Computed values

one Ar atom on free-standing monolayer 1H-MoS2 with a vacancy of one Mo and three of its S neighbours (cut from the upper face); RPBE-D3(0) on r²SCAN+rVV10 geometries (remark: r2SCAN+rVV10 missed its lab check on the few such cases measured; the defect has reconstructed, with an atom moved to another site; partly strain, at r2SCAN+rVV10's lattice constant); energy at the translocation transition state relative to the isolated gas species and membrane: 4.33 eV; barrier to pass through the sheet from the upper-side physisorption well: 4.43 eV; overall permeation barrier measured from the well inside the opening: 4.45 eV
one HF molecule on unsupported graphene with a divacancy whose 4 dangling-bond sites are occupied by N in place of C; RPBE-D3(0) on r²SCAN+rVV10 geometries (remark: r2SCAN+rVV10 missed its lab check on the few such cases measured; partly strain, at r2SCAN+rVV10's lattice constant); energy at the translocation transition state relative to the isolated gas species and membrane: 3.12 eV; activation energy for permeation from the physisorbed state: 3.74 eV
one H$_2$O molecule on a suspended h-BN monolayer with an H-passivated 13-atom hole (three rings sharing one B), one H on each of its 9 rim atoms; rev-vdW-DF2 on r²SCAN+rVV10 geometries (remark: r2SCAN+rVV10 missed its lab check on the few such cases measured; partly strain, at r2SCAN+rVV10's lattice constant; only a gas that has settled in a well meets a barrier); energy at the translocation transition state relative to the isolated gas species and membrane: -0.265 eV
one H2 molecule on free-standing monolayer 1H-WS2 with a vacancy of one W and three of its S neighbours (cut from the upper face); HSE06-D3(BJ) on r²SCAN+rVV10 geometries (remark: r2SCAN+rVV10 missed its lab check on the few such cases measured; the defect has reconstructed, with an atom moved to another site; one such state, which may not be the lowest); energy of the dissociatively chemisorbed state relative to the isolated molecule and sheet: -0.37 eV
one N2 molecule on free-standing monolayer 1H-MoS2 with a vacancy of one Mo and three of its S neighbours (cut from the upper face); r²SCAN+rVV10 (remark: r2SCAN+rVV10 missed its lab check on the few such cases measured; the defect has reconstructed, with an atom moved to another site; one such state, which may not be the lowest); energy of the chemisorbed state relative to the free gas molecule: 0.002 eV